Q: What does HSE give for tetragonal NbWCN (space group I41md)?
A: The theoretical energy band gap is 0.00 eV.

Q: What does PET-OMat-S (machine-learned potential) give for RhPd3Zn4 (space group P4/mmm)?
A: The C44 is 83.09 GPa, the Poisson's ratio (Voigt–Reuss–Hill average) is 0.345, the longitudinal sound speed in the polycrystalline material is 4.624 km/s, the v_t (polycrystal) is 2.247 km/s and the Debye temperature from elastic constants is 310.2 K.

Task: estimate the HSE result for rhombohedral intermetallic Mg2NiAu3 (space group R-3m).
Answer: volume per atom 17.6 A^3/atom

Q: What does GGA-PBEsol give for monoclinic lutetium gallium selenide LuGaSe2 (space group Pm)?
A: The volume per atom is 20.6 A^3/atom.